DFT results

Crystal & System & Functional & Remark & Result \\
\hline
V_O with 2 added H near the a-Al$_2$O$_3$/a-InGaZn$_4$O$_7$ interface & 5.2 Å from interface 1 on the amorphous Al$_2$O$_3$ side & DFT-HSE06 & one site in one model; a metastable level; this method missed its lab check & ε(+1/0) − E$_{VBM}$, a-InGaZn$_4$O$_7$ 0.46 eV \\
single oxygen vacancy flanked by 2 N that substitute for 2 O, near the interface of amorphous HfO$_2$ on amorphous InGaZn$_4$O$_7$ & 0.6 Å from interface 1 on the amorphous InGaZn$_4$O$_7$ side & DFT-r2SCAN & one site in one model; a metastable level in HSE06; the glass itself may hold the carrier; a nearby site is lower; a lower state of another sort isn't counted; includes a wider rearrangement of the stack; an unsure charge correction; the same calculation in HSE06 missed its lab check & ε(+4/+3) − E$_{VBM}$, a-InGaZn$_4$O$_7$ 0.44 eV \\